First-principles data

When the vacancy-Mg pair (V(Zn)–Mg(Zn)) in wurtzite zinc oxide (charge +1, spin 3/2, about Cs symmetry, nucleus: Zn with 4 O at 1.94 to 2.00 Å, 2.0 Å from the atom with the most spin, mean of 2 alike, the lower in isotropic coupling's size of 2 such) is calculated with r²SCAN on HSE06 geometries (remark: the isotropic part lacks core polarization), the isotropic ⁶⁷Zn hyperfine coupling a is -6.95 MHz and the axial ⁶⁷Zn hyperfine coupling b (A∥ = a + 2b) is -0.68 MHz.